Computed values

With r2SCAN+SOC, we obtain for the point defect Sb_Si (8-fold site) in hexagonal Sc2Si3Y2 in P-6m2 (1 out of 12) a DOS near E_F (about ±0.4 eV) of 0.487 states/eV per atom.

With optB88-vdW, we obtain for the (100) surface plane of monoclinic C3NbTa2 in C2/m (13.3 Å thick) a WF of 3.86 eV.

Calculations on a nanosheet of monoclinic S3Ti in P21/m (2 layers thick) with LDA yield a CBM depth below vacuum of 5.35 eV.

Calculations on Cd substituting for Ga (site 3 of 5) in Ga5AlAs4Sb2 in P1 (1 in 10) with LDA (remark: doubtful: it includes the strain energy of another functional's geometry) yield a ΔE_sub of 0.99 eV.